AlB2-type ZrB2 (space group P6/mmm), (10-10) biaxial strain, ε = -0.5% / MS1 / N(E) within ~0.2 eV of E_F 0.100 states/eV per atom / strain energy E_s 1.061 meV atom⁻¹ / mean in-plane stress σ_∥ (positive = tensile) -3.075 GPa
SrCaAg2Ni2Si4 (space group C222) / PBEsol / bulk modulus 101 GPa
LaYCo (space group Immm), +1.6% uniaxial strain along [100] / HSE12 (remark: without LO-TO splitting) / highest-frequency Γ mode without LO–TO splitting 182 cm^-1
hexagonal YbHgSn (space group P63mc), +2% equibiaxial strain in (0001), other strain components zero / r2SCAN+SOC / strain energy E_s 9.897 meV atom⁻¹ / mean in-plane stress σ_∥ (positive = tensile) 2.825 GPa
tetragonal RhCu4Al5 (space group P4/mmm) / LAK / average volume per atom 13 Å3/atom
rhombohedral Cs4BeP2 (space group R-3m) / r2SCAN (remark: without LO-TO splitting) / highest-frequency Γ mode without LO–TO splitting 859 cm^-1
Cs2NaCdF6 (space group Fm-3m), +1.2% biaxial strain in the (001) plane / r2SCAN (remark: without LO-TO splitting) / highest-frequency Γ mode without LO–TO splitting 399 cm^-1
clinosafflorite (CoAs2) / HSE06 / calculated minimum direct energy gap 0.381 eV; vs expt.: band gap 0.35 eV (thermal gap, approximate)
rhombohedral Mg3In2O6 (space group R3m) / BEEF-vdW / average electron effective mass 0.30 m_e
Ga3Al2P2Sb3 (space group R3m), +1% biaxial strain in the (0001) plane, other dimensions held / PET-OMAD-S (machine-learned potential) / strain energy E_s 2.232 meV atom⁻¹ / mean in-plane stress σ_∥ (positive = tensile) 1.399 GPa
trigonal AuCuZn (space group P3m1) / MACE-MPA-0 (machine-learned potential) / E_f -0.1 eV/atom
cubic Sc4P3Se (space group Pm-3m) / LDA / softest optical mode frequency at q = 0 (negative if unstable) 122.6 cm^-1
CsKSe (space group P4/nmm) / sX-LDA / calculated minimum direct energy gap 2.618 eV / directionally averaged hole effective mass (harmonic mean) 1.481 m_e
tetragonal BaAu2GaGe (space group I-4m2), (110) biaxial strain, ε = -2.25% / mBEEF / N(E) within ~0.2 eV of E_F 0.420 states/eV per atom / strain energy E_s 4.771 meV atom⁻¹ / mean in-plane stress σ_∥ (positive = tensile) -1.613 GPa
Pb5S4Se (space group C2/m) / AM05 (remark: doubtful: the gap is so narrow that the bands may be inverted) / average electron effective mass 0.12 m_e
tetragonal HfInZn (space group P4/nmm) / PET-MAD-S 1.6 (machine-learned potential) (remark: without LO-TO splitting) / highest-frequency Γ mode without LO–TO splitting 154 cm^-1
orthorhombic Hf2PtAu (space group Cmmm) / OFR2 / average volume per atom 18 Å3/atom
hexagonal HfAuAl (space group P-62m) / SCAN / N(E) within ~0.2 eV of E_F 0.319 states/eV per atom
beta-MoB (space group Cmcm), (001) biaxial strain, ε = -0.8% / PBEsol / N(E) within ~0.2 eV of E_F 0.431 states/eV per atom / Fermi-surface average of v_F 6.027 10⁵ m/s / strain energy E_s 2.558 meV atom⁻¹ / mean in-plane stress σ_∥ (positive = tensile) -5.130 GPa
Sr2Zn3Al4Si (space group P-4m2) / r2SCAN / lattice constant a 4.307 Å / unit-cell edge length c 11.02 Å / density ρ 4.123 g/cm3 / mean distance to the closest neighbouring atom 2.729 Å
trigonal Pb2SnSTe2 (space group P3m1), (0001) biaxial strain, ε = +0.8% / r2SCAN (remark: without LO-TO splitting) / highest-frequency Γ mode without LO–TO splitting 176 cm^-1
rhombohedral Ta2GaGe (space group R3m) / HSE06 (remark: without LO-TO splitting) / highest-frequency Γ mode without LO–TO splitting 238 cm^-1
tetragonal Si3GeSn2 (space group I-4m2), (001) biaxial strain, ε = +1% / PET-OMAD-S (machine-learned potential) / average volume per atom 25 Å3/atom
hexagonal ReB2 (space group P63/mmc) / HISS / calculated VBM–CBM gap 0.0 eV
tetragonal MgNi2Al (space group P4/mmm) / HSE06 / E_f -0.5 eV/atom
hexagonal Mo2Al2C (space group P63/mmc) / PBEsol / average volume per atom 14 Å3/atom
YPdZn2Al (space group Imm2) / r2SCAN / N(E) within ~0.2 eV of E_F 0.484 states/eV per atom / modulus of rigidity (Hill average) 25.19 GPa / Hill-averaged Young's modulus 69.47 GPa / ν_VRH 0.379 / v_L (polycrystal) 4.477 km/s / S-wave velocity of the polycrystalline material 1.976 km/s
Sc4Al2CN (space group P-3m1) / PBEsol / softest optical mode frequency at q = 0 (negative if unstable) 72.86 cm^-1 / phonon-limited basal-plane resistivity at 300 K 36.07 uOhm cm / c-axis electron-phonon resistivity at 300 K 1009 uOhm cm / EPC constant λ 0.630 / electron MFP at 300 K 3.190 nm
monoclinic Cs2K2Cd2Te3Se (space group C2) / optB88-vdW / average electron effective mass 0.13 m_e
tetragonal Ba2AgAsO6 (space group I4/m), with the lattice vectors of Ba2AgSbO6 / HISS (remark: doubtful: the k-points may have missed a band edge, or a crossing of bands) / calculated VBM–CBM gap 2.1 eV
orthorhombic Nb8AsP7 (space group Cmm2), under 12 GPa / r2SCAN / lattice constant a 6.597 Å / b 6.620 Å / unit-cell edge length c 11.20 Å / density ρ 7.029 g/cm3 / mean distance to the closest neighbouring atom 2.496 Å / smallest first-neighbour distance of phosphorus 2.488 Å
orthorhombic Cs2SnBrCl3I2 (space group Fmm2), (100) biaxial strain, ε = +3% / PBEsol (remark: without LO-TO splitting) / highest-frequency Γ mode without LO–TO splitting 270 cm^-1